When wurtzite-kesterite ZnCu2SiS4 is calculated with r2SCAN (remark: signs depend on the cell's orientation), the piezoelectric coefficient d31 is 0.0 pC/N, the piezoelectric coefficient d32 is -0.3 pC/N, the piezoelectric coefficient d33 is 0.3 pC/N and the piezoelectric coefficient d35 is 1.3 pC/N.
When PKU-5 (Al4B6O15) is calculated with r2SCAN (remark: signs depend on the cell's orientation), the piezoelectric coefficient d11 is 0.2 pC/N, the piezoelectric coefficient d14 is 0.4 pC/N, the piezoelectric coefficient d15 is 0.3 pC/N, the piezoelectric coefficient d22 is -1.3 pC/N, the piezoelectric coefficient d31 is -0.2 pC/N and the piezoelectric coefficient d33 is 0.2 pC/N.
When ZnCu2GeSe2S2 in Pmn21, no. 31 is calculated with r2SCAN (remark: signs depend on the cell's orientation), the piezoelectric coefficient d15 is 0.7 pC/N, the piezoelectric coefficient d24 is 0.0 pC/N, the piezoelectric coefficient d31 is 0.7 pC/N, the piezoelectric coefficient d32 is 0.8 pC/N and the piezoelectric coefficient d33 is -0.5 pC/N.
When W6PCl17 in C2, no. 5 is calculated with r2SCAN+U+rVV10 and PBEsol+U (remark: signs depend on the cell's orientation), the piezoelectric coefficient d34 is 6.5 pC/N and the piezoelectric coefficient d36 is 3.1 pC/N.